Compound & Symmetry & System & Method & Result \\
\hline
Ba3PtZrSe3S3 & Cc, monoclinic & substitutional potassium on the barium site & r2SCAN, against HSE06's band edges & donor ionization energy 1.96 eV; EA − EV 0.42 eV; min(ET − EV, EC − ET) for the deepest defect level 0.42 eV; acceptor-related photoluminescence band maximum ħω_max 1.55 eV; classical barrier for nonradiative carrier capture 1.43 eV \\
AgBeAlTe3 & Cm, monoclinic & hydrogen interstitial & r2SCAN+rVV10, against HSE06's band edges & donor ionization energy 1.66 eV; EA − EV 0.26 eV; min(ET − EV, EC − ET) for the deepest defect level 0.26 eV; formation energy of interstitial H⁺ with the Fermi level at the valence band maximum 1.38 eV \\
P2Te3 & P21/c, monoclinic & hydrogen interstitial & r2SCAN+rVV10, against HSE06's band edges & donor ionization energy 0.70 eV; EA − EV 0.81 eV; min(ET − EV, EC − ET) for the deepest defect level 0.70 eV; formation energy of interstitial H⁺ with the Fermi level at the valence band maximum 0.37 eV \\
WAs2Te2 & P3m1 & interstitial H & r2SCAN+rVV10, against HSE06's band edges & donor ionization energy 0.29 eV; EA − EV 0.82 eV; min(ET − EV, EC − ET) for the deepest defect level 0.29 eV; formation energy of interstitial H⁺ with the Fermi level at the valence band maximum 0.76 eV \\